formula, symmetry, case, theory, remark, result
HfSiO4, I41/amd, "F on O's site next to a vacancy of O, charge +3, C1 symmetry", HSE06 at r2SCAN's lattice, -, smallest bond length r(F–Hf) at the defect centre 2.077 Å
fluorinated monoclinic HfO2(-111) with a surface F density of 18.3 × 10¹⁴ cm⁻², -, "surface F atom (bonded to Hf; 0.5 Å below the adsorbate-free surface's top heavy atom) beside reacted AlHMe2 (split into CH3Al (on F) and CH4 (with no bond to the surface)), coverage 0.76 per nm²", r2SCAN+rVV10, "the surface is metastable, as it has a lower form; other products may be lower", r(F-Hf) 1.92 Å